Q: What does r²SCAN+U give for triclinic Ca2MnCr2O8·2H2O [P-1, no. 2]?
A: The nearest neighbours (O–H) is 0.99 Å, the nearest neighbours (Cr–O) is 1.67 Å, the nearest neighbours (Mn–O) is 2.12 Å and the nearest neighbours (Ca–O) is 2.34 Å.

Q: What does r2SCAN give for orthorhombic RbCuUS3 [Cmcm, no. 63]?
A: The formation energy is -1.51 eV/atom.

Q: What does r2SCAN give for monoclinic Li3Mg2SbO6 [C2/m, no. 12]?
A: The mean electron effective mass is 0.56 m_e.

Q: What does r²SCAN+rVV10 give for In2S3 [I41md]?
A: The mean electron effective mass is 0.31 m_e.